Computed values

formula, space group, system, theory, work function Φ [eV]
(201) Fe₃Sr₈N₈ surface, C2/m, -, r2SCAN, 2.1
Y3Ni, Pnma, (110) surface, r2SCAN, 3.3